First-principles data

Crystal  Space group  System  Theory  Remark  Result
Si  -  substitutional magnesium impurity, charge 0, spin 1, about C3v symmetry, nucleus: Si with 4 Si at 2.34 to 2.36 Å, 5.78 Å from the atom with the most spin, mean of 3 alike  DD-PBE0 on HSE06 geometries  the isotropic part lacks core polarization  isotropic ²⁹Si hyperfine coupling a -1.75 MHz; axial ²⁹Si hyperfine coupling b (A∥ = a + 2b) -0.60 MHz
a single Ni adatom on Ti(0001)  -  unreacted with the surface  r2SCAN+rVV10  this method missed its lab check; the slab's magnetism may be an artefact  binding energy against the free atom (positive if bound) 4.48 eV
CoSi$_2$  Fm$\bar{3}$m  unsupported 1.23-nm-thick nanosheet with (111) faces, made, 12 atomic layers, both faces Si-terminated and cut 0.77 Å above the next Co layer, with 8.2 H atoms/nm² adsorbed in an ordered layer on the top face, 300 K, current along [10-1]  RPBE on rescaled r2SCAN geometries  not checked against measurements  ballistic conductance per width (Fermi level shifted by -0.2 eV) 11.3 G₀/nm; ballistic conductance per width (Fermi level shifted by -0.1 eV) 11.5 G₀/nm; ballistic conductance per width (Fermi level shifted by +0.1 eV) 9.89 G₀/nm; ballistic conductance per width (Fermi level shifted by +0.2 eV) 9.26 G₀/nm
3C-SiC  -  iron incorporated on the silicon sublattice, charge -1, 5 unpaired electrons, no free-carrier scattering, 1e20 defects/cm³  PBEsol (partly with r2SCAN force constants) + T-matrix and Boltzmann transport  the same calculation in r2SCAN missed its lab check on dopants that give free carriers; the defect's scattering is probably a little low; leaves out scattering by the defect's spin or reorientation; may not be converged in the phonon mesh  lattice thermal conductivity at 200 K 375 W/(m K); lattice thermal conductivity at 400 K 182 W/(m K); lattice thermal conductivity at 600 K 126 W/(m K)